| Crystal | Space group | Method | N(E) within ~0.2 eV of E_F [states/eV per atom] |
|---|---|---|---|
| WRh | P4/mmm | PBEsol+SOC | 0.502 |